DFT results

harmonic transition-state theory on rev-vdW-DF2 run on CH₃CH(CH₃)O* dissociation to CH₃C(CH₃)O* + H* at the (111) surface of copper (remark: this method missed its lab check on barriers) finished: log10 of the forward rate coefficient in s⁻¹ at 200 °C = 3.2, log10 of the forward rate coefficient in s⁻¹ at 300 °C = 5.1, log10 of the forward rate coefficient in s⁻¹ at 400 °C = 6.3, 300 °C reverse rate constant per site at unit coverages, log10(k/s⁻¹) = 7.1
HSE06 run on two H trapped at one O vacancy in amorphous In–Ga–Zn–O with an In:Ga:Zn cation ratio of 4:1:1 (remark: a learned potential made the glass; not checked against measurements) finished: reaction energy per H for filling the vacancy with H from H₂(g), standard deviation over sites (q = +2 empty, q = 0 filled, EF at CBM) = 0.33 eV
HSE06 run on oxygen vacancy (V_O) in low-density amorphous InGaZnO₄ (ρ = 5.53 g/cm³), 168-atom model no. 5, EF = E_CBM, chemical potential from ½O₂ (remark: a learned potential made the glass; not checked against measurements) finished: ΔEf of the most stable configuration among the sites, q = 0 = 2.55 eV
ωB97M-V//ωB97X-D3(BJ) run on gaseous MgBr(OH), name: bromo(hydroxo)magnesium finished: weight of Mg-centered 3s orbitals in the relaxed anion's excess-electron orbital = 62 %, weight of Br-centered 4p orbitals in the relaxed anion's excess-electron orbital = 7 %, contribution from outside the free atoms' occupied shells to the extra electron's orbital in the optimised anion = 24 %, RMS radius of the excess-electron orbital in the relaxed anion = 2.4 Å
harmonic transition-state theory on RPBE//rev-vdW-DF2 run on decomposition of adsorbed HCO to adsorbed CO and adsorbed H on the nitrogen-terminated (101̄1) face of ε-TaN (remark: the saddle has no imaginary mode on a rigid slab; the barrier may be too low, as DFT didn't follow the whole path) finished: log10 of the forward rate coefficient in s⁻¹ at 200 °C = 2.1, log10 of the forward rate coefficient in s⁻¹ at 300 °C = 4.2, log10 of the forward rate coefficient in s⁻¹ at 400 °C = 5.7, 300 °C reverse rate constant per site at unit coverages, log10(k/s⁻¹) = 7.9
PBEsol ΔSCF on r2SCAN+rVV10 geometries run on (2×2)-O_hcp/Ru(0001) at θ_O = 0.25, surface Ru atom (bonded to 9 Ru, and to Cl of the adsorbate; 1.2 Å below the adsorbate-free surface's top heavy atom; one of 2 alike) beside intact adsorbed MoCl5, adsorption density 0.99 nm⁻² (remark: its lab check passed, but had no case like this; at best metastable, as a reacted form is lower) finished: binding energy of the Ru 3d5/2 photoemission line (zero at the Fermi level, calibrated using one measured line) = 279.72 eV, ΔEB(Ru 3d5/2) relative to the substrate line = -0.27 eV
HSE06 on r2SCAN geometries run on amorphous In-Ga-Zn oxide (In:Ga:Zn = 2:3:1), O atom (bonded to 1 In, 1 Ga and 2 Zn at 1.90 to 2.22 Å), defect-free, quenched sample 2 (remark: such values missed their lab check; a learned potential made the glass) finished: ¹⁷O quadrupolar coupling constant C_Q = 1.81 MHz
rev-vdW-DF2 run on the sublimation Ta2Cl10(s) → Ta2Cl10(g), molecular crystal, space group C2/m, 3 formula units per primitive cell (remark: this method missed its lab check on differences between like compounds) finished: zero-point energy difference (gas − solid) = -2.4 kJ mol⁻¹